Calculated properties

SiC (P63mc), Sn on Si's site at the double Shockley stacking fault (6,2) on (0001), 4H polytype, Zhdanov numbers counted towards the Si face, charge 0, relative to its hexagonal site in the bulk | PBEsol on rescaled r2SCAN geometries (VASP) (remark: not checked against measurements) | site energy E_site in cubic (ABC) stacking at a distance of 0.9 Å from the central plane of the fault in the anion-face direction 0.037 eV | segregation energy in a cubic-stacked layer 1.6 Å from the fault centre towards the cation face 0.036 eV
C (Fd-3m), B substituting for C at an intrinsic stacking fault (ISF) on (111), charge q = -1, vs. the same site in the bulk crystal | r2SCAN (VASP) (remark: not checked against measurements) | E_seg (hexagonal stacking, 0.3 Å from the fault midplane) -0.103 eV | E_seg (hexagonal stacking, 1.8 Å from the fault midplane) -0.071 eV | E_seg (cubic stacking, 2.3 Å from the fault midplane) -0.030 eV | E_seg (cubic stacking, 3.9 Å from the fault midplane) 0.001 eV | E_seg (cubic stacking, 10.1 Å from the fault midplane) 0.000 eV
Ge (P6_3/mmc), Pb substituting for Ge at the I3-type (T2) stacking fault on the (0001) plane, charge q = 0, vs. the same site in the bulk crystal | r2SCAN (VASP) (remark: not checked against measurements) | E_seg (hexagonal stacking, 1.2 Å from the fault midplane) 0.002 eV | E_seg (cubic stacking, 2.1 Å from the fault midplane) 0.043 eV | E_seg (cubic stacking, 4.5 Å from the fault midplane) 0.045 eV | E_seg (hexagonal stacking, 5.3 Å from the fault midplane) 0.008 eV | E_seg (hexagonal stacking, 11.1 Å from the fault midplane) -0.002 eV
Al (Fm-3m), Be on Al's site at the coherent twin boundary on (111), relative to its site in the bulk | RPBE on rescaled r2SCAN geometries (VASP) (remark: not checked against measurements) | E_seg (hexagonal stacking, 0.0 Å from the fault midplane) 0.040 eV | E_seg (cubic stacking, 2.3 Å from the fault midplane) 0.015 eV | E_seg (cubic stacking, 4.6 Å from the fault midplane) -0.011 eV
Si (Fd-3m), Hf on Si's site at the intrinsic stacking fault on (111), charge 0, relative to its site in the bulk | r2SCAN (VASP) (remark: not checked against measurements; a lower structure may be missing) | E_seg (hexagonal stacking, 0.4 Å from the fault midplane) -0.401 eV | E_seg (hexagonal stacking, 2.8 Å from the fault midplane) -0.067 eV | E_seg (cubic stacking, 3.6 Å from the fault midplane) -0.423 eV | E_seg (cubic stacking, 5.9 Å from the fault midplane) 0.021 eV | E_seg (cubic stacking, 9.8 Å from the fault midplane) -0.002 eV
GaP (F-43m), tellurium on a phosphorus site at a coherent twin boundary (CTB) on (111), rotation twin, charge state +1, relative to the same bulk site on the lower-energy side of the polar boundary | PBEsol on rescaled r2SCAN geometries (VASP) (remark: not checked against measurements; uncertain by about 0.005 eV from the potential step across the fault) | E_seg (hexagonal stacking, 1.2 Å from the fault midplane toward the cation face) -0.035 eV | site energy E_site in cubic (ABC) stacking at a distance of 2.0 Å from the central plane of the fault in the anion-face direction -0.012 eV
GaAs (F-43m), Sn on As's site at the coherent twin boundary on (111), a rotation twin, charge -1, relative to its site in the bulk on the polar fault's lower-energy side | PBEsol on rescaled r2SCAN geometries (VASP) (remark: not checked against measurements; uncertain by about 0.005 eV from the potential step across the fault) | E_seg (hexagonal stacking, 1.2 Å from the fault midplane toward the cation face) -0.008 eV | site energy E_site in cubic (ABC) stacking at a distance of 2.1 Å from the central plane of the fault in the anion-face direction 0.001 eV
AlP (F-43m), S substituting for P at an intrinsic stacking fault (ISF) on (111), q = +1, with respect to the same defect in the bulk on the polar fault's low-energy side | r2SCAN (VASP) (remark: not checked against measurements; uncertain by about 0.005 eV from the potential step across the fault) | relative defect energy ΔE at a hexagonal (h) site 0.4 Å from the fault mid-plane towards the anion-polar face 0.043 eV | E_seg (hexagonal stacking, 2.8 Å from the fault midplane toward the cation face) 0.008 eV | site energy E_site in cubic (ABC) stacking at a distance of 3.6 Å from the central plane of the fault in the anion-face direction 0.070 eV | segregation energy in a cubic-stacked layer 5.9 Å from the fault centre towards the cation face 0.001 eV | site energy E_site in cubic (ABC) stacking at a distance of 9.9 Å from the central plane of the fault in the anion-face direction 0.069 eV
InP (F-43m), Si on P's site at the intrinsic stacking fault on (111), charge -1, relative to its site in the bulk on the polar fault's lower-energy side | r2SCAN (VASP) (remark: not checked against measurements; uncertain by about 0.005 eV from the potential step across the fault) | relative defect energy ΔE at a hexagonal (h) site 0.4 Å from the fault mid-plane towards the anion-polar face 0.029 eV | E_seg (hexagonal stacking, 3.0 Å from the fault midplane toward the cation face) 0.038 eV | site energy E_site in cubic (ABC) stacking at a distance of 3.9 Å from the central plane of the fault in the anion-face direction 0.007 eV | site energy E_site in cubic (ABC) stacking at a distance of 10.7 Å from the central plane of the fault in the anion-face direction 0.000 eV
Au (Fm-3m), Pb substituting for Au at an intrinsic stacking fault (ISF) on (111), referenced to the corresponding site in the bulk crystal | r2SCAN (VASP) (remark: not checked against measurements) | E_seg (hexagonal stacking, 1.2 Å from the fault midplane) -0.104 eV | E_seg (cubic stacking, 3.6 Å from the fault midplane) -0.041 eV | E_seg (cubic stacking, 6.0 Å from the fault midplane) -0.005 eV | E_seg (cubic stacking, 10.7 Å from the fault midplane) 0.000 eV
AlN (F-43m), N vacancy at the (111) intrinsic stacking fault, q = +1, with respect to the same defect in the bulk on the polar fault's low-energy side | r2SCAN (VASP) (remark: not checked against measurements; uncertain by about 0.02 eV from the potential step across the fault) | relative defect energy ΔE at a hexagonal (h) site 0.3 Å from the fault mid-plane towards the anion-polar face 0.332 eV | E_seg (hexagonal stacking, 2.2 Å from the fault midplane toward the cation face) 0.115 eV | site energy E_site in cubic (ABC) stacking at a distance of 2.8 Å from the central plane of the fault in the anion-face direction 0.481 eV | segregation energy in a cubic-stacked layer 4.7 Å from the fault centre towards the cation face 0.007 eV | segregation energy in a cubic-stacked layer 12.3 Å from the fault centre towards the cation face 0.001 eV
Ru (P6_3/mmc), Ag impurity on the (0001) surface, unreconstructed, B-type step (close-packed, triangular microfacet) on the vicinal (01-19) surface, mean terrace width 10.5 Å, alternating A and B steps, one Ag per 8.1 Å of step edge, relative to Ag substituting for a surface-layer Ru atom at the terrace centre | r2SCAN+rVV10 on rescaled PBEsol geometries (remark: not checked against measurements) | site energy E_site of an impurity substituting for a host Ru atom in the step-edge row -0.27 eV | site energy for substitution of a top-layer Ru atom at the foot of the step 1.21 eV | site energy E_site as an adatom attached to the step edge (bulk reference for the extra host Ru atom) -0.27 eV | energy of the terrace adatom site, with the extra Ru atom at its bulk chemical potential 0.18 eV